DFT results

## Mo2RhCu (P4/mmm), at the lattice parameters of Mo2RhPt
SCAN results
calculated bandgap energy: 0.00 eV

## SnGe5 (Imm2)
DFT (LDA) results
calculated bandgap energy: 0.00 eV

## SnGeSe2 (Cm)
DFT-r2SCAN results
atomic volume: 25.7 Å³/atom

## Rb6OTe2 (Fm-3m), on the lattice of Cs6OTe2
N12 results
remark: without LO-TO splitting
maximum zone-center phonon frequency (no LO-TO splitting): 265 1/cm